First-principles data

With r²SCAN, we obtain for LiLa4RhO8 (space group Cmmm, orthorhombic) a density-of-states mass of conduction electrons of 19 m_e, an effective conduction band density of states (300 K) of 2.1e+21 cm⁻³, a gap to the next-higher conduction band in the same spin channel of 0.19 eV, a hole effective mass of 23 m_e, a m*_DOS,h of 14 m_e and a 300 K effective density of valence-band states NV of 1.2e+21 cm⁻³.

With r²SCAN, we obtain for ZnHfN2 (space group I-42d) a density-of-states mass of conduction electrons of 0.63 m_e, an effective conduction band density of states (300 K) of 1.2e+19 cm⁻³, an energy separation to the next conduction band of 0.31 eV, a hole effective mass of 1.6 m_e, a m*_DOS,h of 6.4 m_e and a 300 K effective density of valence-band states NV of 4.1e+20 cm⁻³.

With r2SCAN+rVV10, we obtain for BaSmCl5 (space group C2/c, monoclinic) a density-of-states mass of conduction electrons of 2.4 m_e, an effective conduction band density of states (300 K) of 9.3e+19 cm⁻³, an energy separation to the next conduction band of 0.08 eV, a hole effective mass of 1.5 m_e, a m*_DOS,h of 1.5 m_e and a 300 K effective density of valence-band states NV of 4.7e+19 cm⁻³.

With r²SCAN, we obtain for FrLi3S2 (space group C2/m) a density-of-states mass of conduction electrons of 0.34 m_e, an effective conduction band density of states (300 K) of 5.1e+18 cm⁻³, an energy separation to the next conduction band of 0.74 eV, a hole effective mass of 1.5 m_e, a m*_DOS,h of 2.2 m_e and a 300 K effective density of valence-band states NV of 7.9e+19 cm⁻³.

Calculations on KScHBP2O9 (space group P-1) with r²SCAN yield a density-of-states mass of conduction electrons of 18 m_e, an effective conduction band density of states (300 K) of 1.9e+21 cm⁻³, an energy separation to the next conduction band of 0.01 eV, a hole effective mass of 8.2 m_e, a m*_DOS,h of 6.4 m_e and a 300 K effective density of valence-band states NV of 4.1e+20 cm⁻³.

Calculations on BiCu2AlS4 (space group I-42m, tetragonal) with r²SCAN yield a density-of-states mass of conduction electrons of 0.94 m_e, an effective conduction band density of states (300 K) of 2.3e+19 cm⁻³, an energy separation to the next conduction band of 0.81 eV, a hole effective mass of 1.3 m_e, a m*_DOS,h of 4.9 m_e and a 300 K effective density of valence-band states NV of 2.7e+20 cm⁻³.

Calculations on SrBi2PtO6 (space group R3, rhombohedral) with r²SCAN yield a density-of-states mass of conduction electrons of 2.0 m_e, an effective conduction band density of states (300 K) of 7.1e+19 cm⁻³, an energy separation to the next conduction band of 0.75 eV, a hole effective mass of 3.2 m_e, a m*_DOS,h of 5.9 m_e and a 300 K effective density of valence-band states NV of 3.6e+20 cm⁻³.

With r2SCAN+U, we obtain for CaCrO(AsO4) (space group C2/c, monoclinic) a density-of-states mass of conduction electrons of 2.1 m_e, an effective conduction band density of states (300 K) of 7.8e+19 cm⁻³, a gap to the next-higher conduction band in the same spin channel of 0.08 eV, a hole effective mass of 3.7 m_e, a m*_DOS,h of 9.5 m_e and a 300 K effective density of valence-band states NV of 7.4e+20 cm⁻³.